Compound & System & Theory & Remark & Result \\
\hline
RuO$_{4}$ on an amorphous Al$_{2}$O$_{3}$ film surface with [OH] = 7.2 nm⁻² & intact molecule, surface coverage 0.90 nm^-2 & r2SCAN+rVV10 & one small patch, and a learned potential made the glass; the surface is metastable, as it has a lower form & shortest Ru(adsorbate)-O(surface) bond length 2.60 Å; shortest O-H···O hydrogen bond length, from surface H to acceptor O 2.26 Å; largest Ru-O bond length change, adsorbed minus free molecule 0.017 Å \\
adsorption system of RuO$_{4}$ on hydroxylated HfO$_{2}$($\bar{1}$11) (monoclinic phase), 2.3 terminal and 2.3 bridging OH nm^-2 & intact molecule, surface coverage 0.76 nm^-2 & r2SCAN+rVV10 & - & shortest Ru(adsorbate)-O(surface) bond length 2.14 Å; shortest O(adsorbate)-Hf(surface) bond length 2.14 Å; largest Ru-O bond length change, adsorbed minus free molecule 0.123 Å \\